Computed values

Calculations on palladium telluride (Pd<sub>3</sub>Te<sub>4</sub>) in P-3m1 with r²SCAN+rVV10 yield a shear elastic modulus of 28 GPa and an E-modulus of 76 GPa.
With r²SCAN+U, we obtain for ZnAlCrO4 in Imma a shear elastic modulus of 96 GPa and an E-modulus of 249 GPa.
With r2SCAN meta-GGA, we obtain for KNi4P2 in Cmmm a shear elastic modulus of 29 GPa and an E-modulus of 76 GPa.
Calculations on potassium gadolinium chloride (K<sub>2</sub>GdCl<sub>5</sub>) in Pnma with r²SCAN+rVV10 yield a shear elastic modulus of 14 GPa and an E-modulus of 36 GPa.